Calculated properties

[GGA-PBEsol] Na2LiWO3H3 in R3: volume = 12.3 Å³ per atom
[HSE06+D3] WCl₃Br in C2/m, at 2 GPa: volume = 23.1 Å³ per atom
[HSE06] Ba₂BiBr in R-3m: lattice constant a = 5.067 Å, lattice constant c = 23.68 Å, density = 5.332 g/cm³, mean distance to the nearest neighbour = 3.494 Å
[GGA-PBEsol] CoGaGe in P4/nmm, -1.2% biaxial strain in the (001) plane: strain normal to the (001) plane = 0.671 %